Calculated properties

formula	space group	functional	result
Fe1 Ga6 Rh5	Immm	DFT (r2SCAN)	mean atoms-in-molecules (AIM) basin volume for Fe 12.0 Å³; mean atoms-in-molecules (AIM) basin volume for Rh 16.3 Å³; mean atoms-in-molecules (AIM) basin volume for Ga 11.1 Å³
alpha-Y2Si2O7	-	DFT (r2SCAN)	mean atoms-in-molecules (AIM) basin volume for Y 12.3 Å³; mean atoms-in-molecules (AIM) basin volume for Si 2.8 Å³; mean atoms-in-molecules (AIM) basin volume for O 14.5 Å³
Nb3Cl7	Cmce	DFT (r2SCAN)	mean atoms-in-molecules (AIM) basin volume for Nb 14.0 Å³; mean atoms-in-molecules (AIM) basin volume for Cl 26.7 Å³
C7H11NNiO8	P-1	r²SCAN+U+rVV10	mean atoms-in-molecules (AIM) basin volume for N 12.6 Å³; mean atoms-in-molecules (AIM) basin volume for H 2.9 Å³; mean atoms-in-molecules (AIM) basin volume for Ni 9.0 Å³; mean atoms-in-molecules (AIM) basin volume for C 8.7 Å³; mean atoms-in-molecules (AIM) basin volume for O 16.4 Å³
O9 S2 Zn3	P21/m	DFT (r2SCAN)	mean atoms-in-molecules (AIM) basin volume for Zn 9.8 Å³; mean atoms-in-molecules (AIM) basin volume for S 3.5 Å³; mean atoms-in-molecules (AIM) basin volume for O 15.1 Å³
Mo1 Nb3 Ti1	Cm	DFT (r2SCAN)	mean atoms-in-molecules (AIM) basin volume for Ti 11.6 Å³; mean atoms-in-molecules (AIM) basin volume for Nb 18.1 Å³; mean atoms-in-molecules (AIM) basin volume for Mo 20.3 Å³
C3 Nb2 Y2	C2/m	DFT (r2SCAN)	mean atoms-in-molecules (AIM) basin volume for Y 14.6 Å³; mean atoms-in-molecules (AIM) basin volume for Nb 17.3 Å³; mean atoms-in-molecules (AIM) basin volume for C 15.4 Å³
K1 P2 Pt1 Rb1	Cmcm	r²SCAN+rVV10	mean atoms-in-molecules (AIM) basin volume for Rb 29.4 Å³; mean atoms-in-molecules (AIM) basin volume for K 22.7 Å³; mean atoms-in-molecules (AIM) basin volume for Pt 23.8 Å³; mean atoms-in-molecules (AIM) basin volume for P 30.4 Å³
Sr2MgReO6	I4/m	DFT (r2SCAN)	mean atoms-in-molecules (AIM) basin volume for Sr 15.8 Å³; mean atoms-in-molecules (AIM) basin volume for Mg 4.4 Å³; mean atoms-in-molecules (AIM) basin volume for Re 9.0 Å³; mean atoms-in-molecules (AIM) basin volume for O 12.9 Å³
Li3 Na1 O4 Si1	I41/a	DFT (r2SCAN)	mean atoms-in-molecules (AIM) basin volume for Na 8.6 Å³; mean atoms-in-molecules (AIM) basin volume for Li 3.0 Å³; mean atoms-in-molecules (AIM) basin volume for Si 2.8 Å³; mean atoms-in-molecules (AIM) basin volume for O 17.6 Å³
F2 O3 Tc2	P-1	DFT (r2SCAN)	mean atoms-in-molecules (AIM) basin volume for Tc 10.5 Å³; mean atoms-in-molecules (AIM) basin volume for O 11.8 Å³; mean atoms-in-molecules (AIM) basin volume for F 12.6 Å³
Ag2 Ga4 Zn5	C2/m	DFT (r2SCAN)	mean atoms-in-molecules (AIM) basin volume for Ag 19.3 Å³; mean atoms-in-molecules (AIM) basin volume for Zn 15.4 Å³; mean atoms-in-molecules (AIM) basin volume for Ga 17.6 Å³
Ge1 Sb1 Zr1	P4/nmm	DFT (r2SCAN)	mean atoms-in-molecules (AIM) basin volume for Zr 14.9 Å³; mean atoms-in-molecules (AIM) basin volume for Ge 20.8 Å³; mean atoms-in-molecules (AIM) basin volume for Sb 27.9 Å³
B2 Nb1 Ru5 Sc2	P4/mbm	DFT (r2SCAN)	mean atoms-in-molecules (AIM) basin volume for Sc 9.9 Å³; mean atoms-in-molecules (AIM) basin volume for Nb 12.9 Å³; mean atoms-in-molecules (AIM) basin volume for Ru 17.4 Å³; mean atoms-in-molecules (AIM) basin volume for B 8.0 Å³
Ag2 As1 Li1 Se4	I-4	r²SCAN+rVV10	mean atoms-in-molecules (AIM) basin volume for Li 3.6 Å³; mean atoms-in-molecules (AIM) basin volume for Ag 23.5 Å³; mean atoms-in-molecules (AIM) basin volume for As 18.2 Å³; mean atoms-in-molecules (AIM) basin volume for Se 32.1 Å³
Ca3 N2 Sn3 Sr4	Cmmm	DFT (r2SCAN)	mean atoms-in-molecules (AIM) basin volume for Sr 20.7 Å³; mean atoms-in-molecules (AIM) basin volume for Ca 15.4 Å³; mean atoms-in-molecules (AIM) basin volume for Sn 50.5 Å³; mean atoms-in-molecules (AIM) basin volume for N 21.1 Å³
As1 La6 P4	Cmcm	r²SCAN+rVV10	mean atoms-in-molecules (AIM) basin volume for La 25.0 Å³; mean atoms-in-molecules (AIM) basin volume for As 39.4 Å³; mean atoms-in-molecules (AIM) basin volume for P 32.2 Å³
K6 P4 W1	P63mc	r²SCAN+rVV10	mean atoms-in-molecules (AIM) basin volume for K 23.1 Å³; mean atoms-in-molecules (AIM) basin volume for W 17.9 Å³; mean atoms-in-molecules (AIM) basin volume for P 42.9 Å³
MnGeO3 ilmenite	-	r²SCAN+U	mean atoms-in-molecules (AIM) basin volume for Mn 10.0 Å³; mean atoms-in-molecules (AIM) basin volume for Ge 6.2 Å³; mean atoms-in-molecules (AIM) basin volume for O 12.0 Å³
Tl2MoCl2F4	C2/m	r²SCAN+U	mean atoms-in-molecules (AIM) basin volume for Tl 29.4 Å³; mean atoms-in-molecules (AIM) basin volume for Mo 11.0 Å³; mean atoms-in-molecules (AIM) basin volume for Cl 28.3 Å³; mean atoms-in-molecules (AIM) basin volume for F 15.7 Å³
Ca2AuGa3Al4	P-4m2	DFT (r2SCAN)	mean atoms-in-molecules (AIM) basin volume for Ca 14.6 Å³; mean atoms-in-molecules (AIM) basin volume for Au 31.4 Å³; mean atoms-in-molecules (AIM) basin volume for Ga 29.7 Å³; mean atoms-in-molecules (AIM) basin volume for Al 12.2 Å³
Bi4 Nb2 O11	P-1	DFT (r2SCAN)	mean atoms-in-molecules (AIM) basin volume for Bi 18.9 Å³; mean atoms-in-molecules (AIM) basin volume for Nb 9.2 Å³; mean atoms-in-molecules (AIM) basin volume for O 14.0 Å³
Hf1 N6 Zr4	Cmcm	DFT (r2SCAN)	mean atoms-in-molecules (AIM) basin volume for Hf 11.1 Å³; mean atoms-in-molecules (AIM) basin volume for Zr 11.0 Å³; mean atoms-in-molecules (AIM) basin volume for N 13.2 Å³
Ba2 La4 O18 Ti5	R3m	DFT (r2SCAN)	mean atoms-in-molecules (AIM) basin volume for Ba 19.6 Å³; mean atoms-in-molecules (AIM) basin volume for La 17.9 Å³; mean atoms-in-molecules (AIM) basin volume for Ti 6.8 Å³; mean atoms-in-molecules (AIM) basin volume for O 12.0 Å³